{"formula": "Cu_Al defect 2.7 Å beneath the Al-terminated (110) surface of γ-TiAl", "case": "indices of the four-atom cell", "xc": "rev-vdW-DF2", "remark": "this method missed its lab check on pure metals", "E_f(Cu_Al) with respect to solid Cu and Al [eV]": 0.65, "segregation energy E_seg with respect to the same type of site at a depth of 5.5 Å (negative if this site is favoured) [eV]": -0.04}
{"formula": "Al substituting for one Ru atom 0.8 Å beneath the stepped Ru(10-15) surface", "xc": "rev-vdW-DF2", "remark": "this method missed its lab check on pure metals", "E_f(Al_Ru) with respect to solid Al and Ru [eV]": -1.63, "segregation energy E_seg with respect to the same type of site at a depth of 3.9 Å (negative if this site is favoured) [eV]": -0.92}
{"formula": "IrAl(110) slab with one Ge atom substituted at the Ir site 0.3 Å below its Al/Ir-terminated surface", "xc": "BEEF-vdW on rescaled rev-vdW-DF2 geometries", "remark": "the same calculation in rev-vdW-DF2 missed its lab check on pure metals", "E_f(Ge_Ir) with respect to solid Ge and Ir [eV]": 1.06, "segregation energy E_seg with respect to the same type of site at a depth of 4.4 Å (negative if this site is favoured) [eV]": -2.30}
{"formula": "Cl in place of one N atom in the top plane of the N-terminated ε-TaN(10-11) surface", "case": "Cl relaxes off the site", "xc": "rev-vdW-DF2", "remark": "this method missed its lab check on pure metals; metastable, as the impurity lies lower away from the site", "substitution energy (Cl taken from gaseous HCl minus ½ H2, N returned to gaseous NH3 minus 3/2 H2) [eV]": -0.02, "segregation energy E_seg with respect to the same type of site at a depth of 4.8 Å (negative if this site is favoured) [eV]": -5.71}